compound	symmetry	case	functional	remark	result
an O vacancy near the interface of SiO2 on Si3N4 (model 2)	-	0.6 Å into the amorphous SiO2 from interface 1, at a site bonded to 2 Si	HSE06	one site in one model; this method missed its lab check	vertical transition level relative to the a-Si<sub>3</sub>N<sub>4</sub> valence band maximum, q = 0 → -1 4.73 eV; reorganisation energy released in charge state -1 after vertical charge transition from 0 1.32 eV; vertical transition level relative to the a-Si<sub>3</sub>N<sub>4</sub> valence band maximum, q = -1 → 0 2.04 eV; reorganisation energy released in charge state 0 after vertical charge transition from -1 1.37 eV; mass-weighted structural difference between the equilibrium geometries in charge states 0 and -1 3.4 amu^½ Å
ZrSi<sub>2</sub>	Cmcm	free-standing 0.42 nm diameter [100] nanowire, 3 atoms per unit cell, composition ZrSi<sub>2</sub>, T = 300 K, transport along the wire axis	r2SCAN	not checked against measurements; magnetic here, unlike the bulk, perhaps spuriously; another spin state competes	ballistic conductance G<sub>b</sub> with E<sub>F</sub> shifted by -0.2 eV 0.978 G₀; ballistic conductance G<sub>b</sub> with E<sub>F</sub> shifted by -0.1 eV 1.07 G₀; ballistic conductance G<sub>b</sub> with E<sub>F</sub> shifted by +0.1 eV 0.920 G₀; ballistic conductance G<sub>b</sub> with E<sub>F</sub> shifted by +0.2 eV 0.587 G₀
diamond (Fd-3m) with 0.781% of the C atoms replaced by Sn (1.4×10²¹ cm⁻³)	-	periodically repeated neutral dopants, lattice constants fixed at the undoped r2SCAN values, no SOC	LAK on r²SCAN geometries	not checked against measurements	doping-induced shift of the lowest level of the split conduction band edge -0.025 eV; spectral weight (split conduction band edge, lowest level) 69 %; doping-induced shift of the second-lowest level of the split conduction band edge 0.018 eV; fraction of conduction-band-edge spectral weight in the second lowest of the split levels 27 %
hexagonal La2O3	P-3m1	Al on La's site next to interstitial H, charge -1, atom: O with 1 Al at 1.79 Å and 3 La at 2.54 to 2.65 Å, 1.8 Å from the defect	r²SCAN ΔSCF	such values missed their lab check	O 1s XPS chemical shift vs. the equivalent site in the defect-free crystal 0.38 eV; O 1s BE shift referenced to the mean over O sites in the pristine host 0.51 eV; initial-state O 1s binding-energy shift with respect to the corresponding site in the pristine crystal 0.05 eV; final-state contribution to the O 1s core-level shift relative to the same site in the perfect crystal 0.33 eV
near-interface V_Si at SiO<sub>2</sub>/relaxed Si<sub>0.25</sub>Ge<sub>0.75</sub>(001)	-	d = 8.0 Å from interface 1 into Si<sub>0.25</sub>Ge<sub>0.75</sub>, Ge_3Si_1 coordination, Fermi level at the Si<sub>0.25</sub>Ge<sub>0.75</sub> valence-band maximum, Si reference	HSE06	one site in one model; includes a wider rearrangement of the stack; not converged with the cell's size; not checked against measurements	formation energy, charge state 0 3.26 eV; formation energy, charge state -1 3.44 eV; formation energy, charge state -2 3.80 eV; formation energy, charge state -3 4.65 eV
β-Ga<sub>2</sub>O<sub>3</sub>	C2/m	substitutional Cd impurity at the Ga site, Ga site with 6 O ligands, mean bond length 2.00 Å, net spin moment 1 μB when the charge is 0 and 0 μB when it is -1	HSE06	such barriers missed their lab check, and real ones can be far lower	classical electron trapping barrier from configuration-coordinate potential energy curves, defect charge 0 before capture 1.73 eV; Marcus-theory energy barrier to electron capture, initial charge 0 2.24 eV
(101) surface of α-cristobalite SiO<sub>2</sub> at a coverage of 4.9 NH<sub>2</sub> nm⁻²	-	reaction N-H* + GaMe3 → N-GaMe2* + CH4 (first ligand exchange), computational cell spanning 1.63 nm^2	RPBE//r²SCAN+rVV10	not checked against measurements; the surface is metastable, as it has a lower form	adsorption energy E<sub>ads</sub> of the reactant (negative = exothermic) -0.23 eV; E(separated products) − E(separated reactants) -0.51 eV; net energy change from isolated reactants to isolated products at the most favorable site examined -0.64 eV; relative energy of the adsorbed product state before desorption (separated reactants = 0) -0.38 eV; energy required to desorb the gaseous product -0.13 eV
Pd<sub>2</sub>Si	P-62m	Ca diffusion via vacancies, Pd-site substitutional–vacancy pair, vacancy also on the Pd site	r2SCAN	-	Bader charge on Ca in the most stable configuration 1.40 e; magnetic moment of Ca in the lowest-energy state 0 μB; ground-state relaxation volume 10.0 Å³; shortest Ca–Pd interatomic distance in the most stable configuration 2.85 Å; shortest Ca–Si interatomic distance in the most stable configuration 2.97 Å
amorphous ternary oxide containing indium and zinc in a mole ratio of 2 to 1	-	O atom (bonded to 3 In and 1 Zn at 1.95 to 2.26 Å), quenched sample no. 5, free of defects	HSE06 on r²SCAN geometries	such values missed their lab check; a learned potential made the glass	¹⁷O C_Q -2.30 MHz
reconstructed bare monoclinic HfO<sub>2</sub>(001) with 2.8 nm⁻² of O sites then each taken by 2 F	-	recoil ejection of HfF2 from the surface, HfF<sub>2</sub> incl. shared ligands, outward surface-normal kick, 4 Hf-O, 2 F-Hf surface bonds, Hf 1.21 Å below the top atom, 1.06 nm² cell, 0 K	HSE06 on r²SCAN geometries	not checked against measurements	single-point removal energy of neutral HfF<sub>2</sub> with no geometry optimization 17.47 eV
bulk ZnSe (F-43m) in which Cl substitutes for 6.25% of the Se (N_Cl = 1.4×10²¹ cm⁻³)	-	periodically repeated neutral dopants, lattice constants fixed at the undoped r2SCAN values, no SOC	LAK on r²SCAN geometries	not checked against measurements	band velocity at E<sub>F</sub> normalised to the undoped value after correction for band folding by the dopant array 0.97; unfolded-band spectral weight at k<sub>F</sub> 81 %; chlorine admixture in the band at the Fermi energy 5.0 %; pre-doping band weight on the replaced atom at E<sub>F</sub> 2.7 %
amorphous 1:4:1 indium-gallium-zinc oxide	-	O atom (bonded to 1 In and 3 Ga; 3.03 Å from the defect) at an O vacancy holding one H (charge +1; as H on metal; the missing O was bonded to 1 In and 2 Ga; nearest metals Ga at 2.1 Å, In at 2.5 Å, Ga at 2.6 Å, Ga at 3.2 Å and Ga at 3.4 Å)	r2SCAN	such values missed their lab check; a learned potential made the glass	¹⁷O C_Q 2.53 MHz; quadrupole asymmetry parameter η 0.44
β-Si3N4(0001) with 6.0 OH and 6.0 NH per nm²	-	one impact of a neutral 50 eV Ar atom, incident along the normal, on a line that passes 1.51 Å from H 1.1 Å above the top and 0.44 Å from H 0.5 Å above the top, slab at 0 K, depths below the host's highest atom, negative above it	r²SCAN molecular dynamics	one trajectory, not a mean	change in potential energy ΔU at t = 34.1 fs 31.93 eV; change in potential energy ΔU at t = 68 fs 32.30 eV; change in potential energy ΔU at t = 101.6 fs 21.73 eV; change in potential energy ΔU at t = 138.4 fs 17.33 eV; change in potential energy ΔU at t = 161.6 fs 17.74 eV; change in potential energy ΔU at t = 201.9 fs 15.07 eV
CH<sub>3</sub>CH<sub>2</sub>OH* → CH<sub>3</sub>CH<sub>2</sub>O* + H* on acac-precovered Rh(111) (1.9 acac/nm²)	-	1.57 nm² cell, acac: acetylacetonate	RPBE//rev-vdW-DF2	the barrier may be too high, as the path starts above the reactants' lowest state; any barrier to entering the layer is left out	E<sub>a</sub>,app (from the gas-phase reactant) 1.38 eV
Fe	Im-3m	[110] tensile deformation with full transverse and shear relaxation	PBEsol	-	d(Fe–Fe) (most elongated Fe–Fe bond, tensile strain ε = 0%) 2.415 Å; d(Fe–Fe) (most elongated Fe–Fe bond, tensile strain ε = 1%) 2.427 Å; d(Fe–Fe) (most elongated Fe–Fe bond, tensile strain ε = 2.5%) 2.446 Å; d(Fe–Fe) (most elongated Fe–Fe bond, tensile strain ε = 5%) 2.481 Å; d(Fe–Fe) (most elongated Fe–Fe bond, tensile strain ε = 7.5%) 2.517 Å; d(Fe–Fe) (most elongated Fe–Fe bond, tensile strain ε = 10%) 2.553 Å
oxidative addition reaction RhCl3 + H2S → RhH(SH)Cl3 in the gas phase	-	-	transition-state theory with Eckart tunneling on PBE0-D3(BJ)//ωB97X-D3(BJ)	the same calculation in ωB97M-V missed its lab check on rates; a ground state's spin is unsure; needs a change of spin, so may be far slower; another path, which needs no crossing of spins, may set the rate; may be far slower at low pressure	log10(k<sub>∞</sub>/cm³ molecule⁻¹ s⁻¹) at 100 °C on the triplet surface -11.5; log10(k<sub>∞</sub>/cm³ molecule⁻¹ s⁻¹) at 200 °C on the triplet surface -11.8; log10(k<sub>∞</sub>/cm³ molecule⁻¹ s⁻¹) at 300 °C on the triplet surface -11.9; log10(k<sub>∞</sub>/cm³ molecule⁻¹ s⁻¹) at 400 °C on the triplet surface -12.0
gaseous PbH3	-	name: lead trihydride	binary-encounter-Bethe (BEB) theory on G0W0 levels//ωB97X-D3(BJ)	not checked against measurements; too low, as an outer core shell is left out	electron-impact ionization rate constant (Maxwellian EEDF, T<sub>e</sub> = 2 eV) 4.2e-16 m³/s; electron-impact ionization rate constant (Maxwellian EEDF, T<sub>e</sub> = 3 eV) 2.7e-15 m³/s; electron-impact ionization rate constant (Maxwellian EEDF, T<sub>e</sub> = 5 eV) 1.4e-14 m³/s; electron-impact ionization rate constant (Maxwellian EEDF, T<sub>e</sub> = 10 eV) 5.8e-14 m³/s
an O vacancy near the interface of amorphous Y2O3 on amorphous SiO2	-	1.7 Å into the amorphous Y2O3 from interface 1, at a site bonded to 4 Y	TASK	one site in one model; shallow levels aren't counted; a lower structure may be missing	stable charge state at the VBM of amorphous Y<sub>2</sub>O<sub>3</sub> 2 e; stable defect charge for the Fermi level at the bottom of the conduction band of amorphous Y<sub>2</sub>O<sub>3</sub> 0.00 e
Cl-covered diamond(100) at 19.8 Cl atoms/nm², starting from the clean (2×1) symmetric-dimer surface	-	removal of one surface atom as CCl4(g), in-plane supercell area: 1.01 nm2	RPBE//r²SCAN+rVV10	not checked against measurements; a rebuilt layer, which a real surface needn't reach; an upper bound; r2SCAN+rVV10's magnetism here may be an artefact	ΔE<sub>rem</sub> (minimum over sites found, any ligands supplied by the surface) -1.76 eV
Si(111), with one H on each top Si atom, after 5.2 exchanges per nm² of H for Cl	-	one impact of a neutral 25 eV Ar atom, incident along the normal, aimed at a point 0.1 Å from the highest Si atom, on a line that passes 0.10 Å from H 1.5 Å above the top and 0.10 Å from Si at the top, slab at 0 K, at the moment of the greatest force on the projectile	RPBE on r²SCAN geometries	not checked against measurements; one trajectory, not a mean	E<sub>pot</sub> relative to the resting slab plus the isolated projectile 7.66 eV
ZnTe	-	tellurium–zinc divacancy, minimum-energy configuration at every charge state	DD-r²SCAN	not checked against measurements	P<sub>min</sub> (q = 0), lowest principal value of the elastic dipole tensor P<sub>ij</sub> (P > 0 for expansion) -0.5 eV; P<sub>2</sub> (q = 0), elastic dipole tensor eigenvalue with P<sub>1</sub> ≤ P<sub>2</sub> ≤ P<sub>3</sub> (positive for expansion) 1.9 eV; maximum eigenvalue of the elastic dipole tensor P<sub>ij</sub> for q = 0 (positive = expansive) 1.9 eV
adsorbed CHC on the (100) surface of iridium	-	periodic surface cell of 1.19 square nanometres	optB88-vdW//rev-vdW-DF2	-	mean reaction energy per adsorbate for forming the adlayer from CH<sub>4</sub>(g) and H<sub>2</sub>(g), at 0.8 nm⁻² 1.74 eV; mean reaction energy per adsorbate for forming the adlayer from CH<sub>4</sub>(g) and H<sub>2</sub>(g), at 3.4 nm⁻² 1.76 eV; mean reaction energy per adsorbate for forming the adlayer from CH<sub>4</sub>(g) and H<sub>2</sub>(g), at 5.0 nm⁻² 1.89 eV; mean reaction energy per adsorbate for forming the adlayer from CH<sub>4</sub>(g) and H<sub>2</sub>(g), at 6.7 nm⁻² 2.08 eV; mean reaction energy per adsorbate for forming the adlayer from CH<sub>4</sub>(g) and H<sub>2</sub>(g), at 7.6 nm⁻² 2.36 eV; mean reaction energy per adsorbate for forming the adlayer from CH<sub>4</sub>(g) and H<sub>2</sub>(g), at 8.4 nm⁻² 2.64 eV
bare W(110)	-	Cl atom (bonded to 3 W of the surface; one of 4 alike) of reacted SnCl4 (split into Sn (on W) and 4 × Cl (on W)), coverage 0.88 per nm²	r²SCAN+rVV10	other products may be lower	closest Cl–W contact distance to the surface 2.49 Å; length of the longest bond from chlorine to surface tungsten 2.59 Å; perpendicular height above the outermost heavy atom of the adsorbate-free substrate 1.9 Å
first saddle point for Hf-N bond cleavage in HfF<sub>3</sub>-NHHf(OH)<sub>3</sub>, a cluster model of an oxidised hafnium nitride surface, by HCl in water	-	3 further explicit waters, etchant at 1 mol/L, its parts already together, a path on which the metal first binds the new group; at this point: Hf-Cl forms	B3LYP-D4/C-PCM	-	Hf(central)–N(leaving) bond length 2.291 Å; imag. freq. (abs. value) 49 cm⁻¹; d(Hf–Cl) of the forming bond 3.595 Å; ∠(forming bond, bond to LG) 91 deg